Calculated properties

compound & symmetry & system & theory & remark & result \\
\hline
the aqueous cleavage of the Sc-O bond of Sc(OH)2(H2O)-OSi(OH)3 (a cluster model of a silicate of Sc) by HF & - & 3 further explicit waters, etchant at 1 mol/L, a path on which the metal first binds the new group & ωB97M-V/SMD//B3LYP-D4 & this method missed its lab check; the metal has fewer neighbors than in many solids, so may react far more easily than its film; the metal may hold too few waters; ωB97M-V's barriers on metals are below measured ones; forms with a further bridge, which can be much lower, were left out & Gibbs free energy barrier at 25 °C (largest rise from the reactants or any preceding minimum) 54.4 kJ/mol; log10 of the per-bond transition state theory rate in s⁻¹ at 25 °C in 1 M etchant 3.3 \\
Ge$_{3}$N$_{4}$ & P6$_{3}$/m & β-Si3N4-type structure, in tension along [0001], other stresses relaxed & r2SCAN & this method missed its lab check & ideal tensile strength σ$_{ideal}$ at the first Cauchy stress maximum 38.5 GPa; ideal strength to Young's modulus ratio 0.099 \\
gaseous Zn(dmp)2 & - & name: bis(3-dimethylaminopropyl)zinc & ωB97X-D3(BJ) & - & Hirshfeld atomic charge of Zn 0.35 e; Hirshfeld charge on each 3-dimethylaminopropyl ligand -0.18 e \\
short-circuited Mo(110)/Hf$_{0.5}$Zr$_{0.5}$O$_{2}$(001)/Mo(110) capacitor with a polar Pca2_1 film & - & 8 cation planes thick, ordered alloy, bcc Mo strained to fit the film, abrupt single-domain model, polarization counted from cubic fluorite, with 1/2 O added for each outermost cation at its top interface & PBEsol on r²SCAN+rVV10 geometries & not checked against measurements; such voltages were far off in lab checks, mostly with the wrong sign & built-in voltage (Φ$_{Bn}$,top − Φ$_{Bn}$,bottom)/q at D = 0 -0.06 V \\